Q: What does r2SCAN with hybrid band edges give for amorphous Nd0.7P0.3O1.8 deposited on GaN (remark: a learned potential made the glass; 4f levels left out)?
A: The valence-band edge of GaN above that of Nd0.7P0.3O1.8 is 0.513 eV.

Q: What does r2SCAN with HSE06 band edges give for amorphous HfO2 with a crystalline W3TaC4 overlayer, with 7 O/nm² at the interface (remark: a learned potential made the glass; doubtful)?
A: The hole barrier height is 3.552 eV.

Q: What does r2SCAN with hybrid band edges give for amorphous In0.8Hf0.2O1.6 deposited on 4H-SiC (remark: a learned potential made the glass)?
A: The valence-band edge of 4H-SiC above that of In0.8Hf0.2O1.6 is 2.167 eV.

Task: estimate the r2SCAN with HSE06 band edges result for amorphous Al2O3 with a Ba overlayer (remark: a learned potential made the glass; doubtful).
Answer: hole barrier height 5.022 eV